Simulation summary

Li⁺ + Br⁻ ion-pair channel in gas-phase electron–LiBr collisions; PBE0-D3(BJ)//ωB97X-D3(BJ) (remark: not checked against measurements); thermochemical threshold energy at 0 K: 6.37 eV
ion-pair dissociation of gaseous Ga(NCO) into Ga⁺ and NCO⁻ by electron impact; PBE0-D3(BJ)//ωB97X-D3(BJ) (remark: not checked against measurements); thermochemical threshold energy at 0 K: 7.22 eV
gas-phase dissociative electron attachment e⁻ + ZrCl3(StBu) → ZrCl3⁻ + StBu; ωB97M-V//ωB97X-D3(BJ) (remark: not checked against measurements; a ground state's spin is unsure); thermochemical threshold energy at 0 K: 2.17 eV
gas-phase dissociative electron attachment e⁻ + Mo(MeCp)(CO)2(NO) → Mo(MeCp)(CO)2 + NO⁻; PBE0-D3(BJ)//ωB97X-D3(BJ) (remark: not checked against measurements); thermochemical threshold energy at 0 K: 3.26 eV
gas-phase dissociative ionization e⁻ + MoMe(CO)3 → Mo(CO)3 + CH3⁺ + 2 e⁻; ωB97M-V//ωB97X-D3(BJ) (remark: not checked against measurements); thermochemical threshold energy at 0 K: 11.49 eV
gas-phase dissociative ionization e⁻ + MoCl3(PMe3) → MoCl2(PMe3) + Cl⁺ + 2 e⁻; PBE0-D3(BJ)//ωB97X-D3(BJ) (remark: not checked against measurements; a ground state's spin is unsure); thermochemical threshold energy at 0 K: 16.59 eV
gas-phase EI fragmentation SF₄Cl + e⁻ → [SF₄]⁺ + Cl + 2e⁻; ωB97M-V//ωB97X-D3(BJ) (remark: not checked against measurements); thermochemical threshold energy at 0 K: 11.90 eV
gas-phase dissociative ionization e⁻ + Si(nBu)F2 → Si(nBu)F⁺ + F + 2 e⁻; r2SCAN-D4//ωB97X-D3(BJ) (remark: not checked against measurements); thermochemical threshold energy at 0 K: 13.09 eV
the gas-phase dissociative ionization e⁻ + HfCl3(NHMe) → HfCl3 + NHMe⁺ (rearranged) + 2 e⁻; ωB97M-V//ωB97X-D3(BJ) (remark: not checked against measurements); thermochemical threshold energy at 0 K: 10.36 eV
gas-phase ion-pair formation e⁻ + Si(allyl)(OMe)3 → Si(allyl)(OMe)2⁺ (rearranged) + OCH3⁻ + e⁻; PBE0-D3(BJ)//ωB97X-D3(BJ) (remark: not checked against measurements); thermochemical threshold energy at 0 K: 9.52 eV
dissociative electron capture by gaseous GaH₂(PH₃) to give GaH(PH₃)⁻ and atomic hydrogen; PBE0-D3(BJ)//ωB97X-D3(BJ) (remark: not checked against measurements); thermochemical threshold energy at 0 K: 1.65 eV
the gas-phase dissociative ionization e⁻ + IrI(CO)3 → Ir(CO)3 + I⁺ + 2 e⁻; r2SCAN-D4//ωB97X-D3(BJ) (remark: not checked against measurements; includes a large, rough spin-orbit shift); thermochemical threshold energy at 0 K: 13.30 eV
the gas-phase dissociative ionization e⁻ + Mo(PhEt)(CO)3 → Mo(CO)3⁺ + PhEt + 2 e⁻, PhEt: ethylbenzene; ωB97M-V//ωB97X-D3(BJ) (remark: not checked against measurements); thermochemical threshold energy at 0 K: 10.51 eV
the gas-phase ion-pair formation e⁻ + WCl4(NH2) → WCl4⁺ + NH2⁻ + e⁻; r2SCAN-D4//ωB97X-D3(BJ) (remark: not checked against measurements); thermochemical threshold energy at 0 K: 10.54 eV
gas-phase dissociative ionization e⁻ + InMe3(NCMe) → InMe3 + MeCN⁺ + 2 e⁻, NCMe: acetonitrile; r2SCAN-D4//ωB97X-D3(BJ) (remark: not checked against measurements); thermochemical threshold energy at 0 K: 12.15 eV
reaction Si(SiH₃)Cl₂(g) + e⁻ → Si(SiH₃)Cl⁺(g) + Cl⁻(g) + e⁻; B2GP-PLYP-D3(BJ)//ωB97X-D3(BJ) (remark: not checked against measurements); thermochemical threshold energy at 0 K: 8.12 eV
gas-phase EI fragmentation GaI₂ + e⁻ → [GaI]⁺ + I + 2e⁻; CCSD(T)//ωB97X-D3(BJ) (remark: not checked against measurements); thermochemical threshold energy at 0 K: 10.06 eV
gas-phase dissociative ionization e⁻ + CF3COMe → CF3 + CH3CO⁺ + 2 e⁻, parent molecule: 1,1,1-trifluoroacetone; B2GP-PLYP-D3(BJ)//ωB97X-D3(BJ) (remark: this method's mean absolute error is over its lab check's limit); thermochemical threshold energy at 0 K: 10.40 eV
the gas-phase dissociative electron attachment e⁻ + AlH2(NCO) → AlH(NCO) + H⁻; ωB97M-V//ωB97X-D3(BJ) (remark: not checked against measurements); thermochemical threshold energy at 0 K: 2.89 eV
dissociative electron capture by gaseous SeOF₄ to give SeOF₃⁻ and atomic fluorine; CCSD(T)//ωB97X-D3(BJ) (remark: not checked against measurements); thermochemical threshold energy at 0 K: -1.88 eV
gas-phase dissociative electron attachment e⁻ + BMe(OEt) → B(OEt) + CH3⁻; PBE0-D3(BJ)//ωB97X-D3(BJ) (remark: not checked against measurements); thermochemical threshold energy at 0 K: 2.68 eV
gas-phase dissociative ionization e⁻ + IrCp(CO)(py) → IrCp(py)⁺ (rearranged) + CO + 2 e⁻, py: pyridine; PBE0-D3(BJ)//ωB97X-D3(BJ) (remark: not checked against measurements); thermochemical threshold energy at 0 K: 8.04 eV
the gas-phase dissociative ionization e⁻ + FeCl(CO)2 → FeCl(CO)⁺ + CO + 2 e⁻; PBE0-D3(BJ)//ωB97X-D3(BJ) (remark: not checked against measurements; a ground state's spin is unsure); thermochemical threshold energy at 0 K: 9.06 eV
the gas-phase ion-pair formation e⁻ + MoFCl3 → MoFCl2⁺ + Cl⁻ + e⁻; B2GP-PLYP-D3(BJ)//ωB97X-D3(BJ) (remark: not checked against measurements); thermochemical threshold energy at 0 K: 8.93 eV